Calculated properties

| Crystal | Space group | System | measured | Theory | Remark | Result |
|---|---|---|---|---|---|---|
| hexagonal gallium lead oxide (GaPbO2) | #194 | - | - | MACE-MPA-0 (machine-learned potential) | - | lowest q = 0 optical phonon frequency ν_opt (minus sign if imaginary) -102.4 cm-1 |
| RbNaAu6S4 | Cm | - | - | DFT (PBEsol) | - | hole effective mass m_h* harmonically averaged over directions 1.823 m_e |
| orthorhombic InS | - | - | band gap 2.07 eV (β, orthorhombic, indirect) | HSE06+D3(BJ) | - | calculated bandgap 1.6 eV |
| orthorhombic GeSi2O6 | #21 | +0.5% axial strain in the [100] direction | - | DFT (PBEsol) | - | volume per atom 15 Å³ per atom |
| rhombohedral Hf4ZrCN4 | #160 | +2.4% axial strain in the [1-100] direction | - | DFT (PBEsol) | - | D(E) averaged from about 0.2 eV below to about 0.2 eV above E_F 0.296 states/eV per atom |
| InGaAl4N6 | P3m1 | - | - | MACE-MPA-0+D3(BJ) (machine-learned potential) | - | Hill-averaged shear modulus G_H 87.33 GPa; Hill Young's modulus E_H 223.9 GPa; elastic tensor component C11 310.2 GPa; elastic tensor component C12 121.4 GPa; elastic tensor component C13 86.54 GPa; elastic tensor component C33 330.8 GPa |
| monoclinic ordered In0.5Al0.5N | #8 | - | - | DFT (PBEsol) | - | minimum first-shell distance around Al 1.851 Å; maximum distance from Al to its first-shell neighbors 1.993 Å |
| rock-salt ZrN | Fm-3m | - | - | LAK | - | D(E) averaged from about 0.2 eV below to about 0.2 eV above E_F 0.338 states/eV per atom; average Fermi velocity 10.13 10⁵ m/s |
| rhombohedral ordered ZnS0.5Te0.5 | #160 | - | - | DFT (r2SCAN) | without LO-TO splitting | highest phonon wavenumber at q = 0 (without LO–TO splitting) 299 cm-1 |
| SnCd5O6 | P31m | - | - | PBEsol+D3(BJ) | doubtful: it includes the strain energy of another functional's geometry | formation energy from the elements -1.1 eV per atom |
| cubic AuAgGa2 intermetallic | #225 | - | - | DFT (r2SCAN) | - | D(E) averaged from about 0.2 eV below to about 0.2 eV above E_F 0.345 states/eV per atom; average Fermi velocity 12.24 10⁵ m/s |
| tetragonal ordered MgS0.5Se0.5 | #123 | -0.75% axial strain in the [110] direction | - | WC | - | average electron effective mass 0.31 m_e |
| cubic copper tantalum telluride (Cu3TaTe4) | #215 | - | - | DFT (LDA) | - | calculated bandgap 1.0 eV |
| trigonal ordered Mg0.5Zn0.5O | #156 | (0001)-plane biaxial strain: +1% | Mg0.5Zn0.5O (alloy): band gap 4.5 eV (film) | DFT (LDA) | - | calculated bandgap 1.8 eV |
| ZnWO4 | P2/c | +1% biaxial strain in the (001) plane, other dimensions held | - | HSE06@PBE | - | calculated bandgap 4.6 eV |
| W2SnS5Se | - | 2D sheet | - | DFT (PBE) | - | nearest-neighbor distance averaged over all atoms 2.456 Å; vertical height h between the lowest and highest atoms 3.310 Å; cell length a 3.302 Å; length of lattice vector b 18.36 Å; mean Sn-site bond distance (CN = 6) 2.717 Å |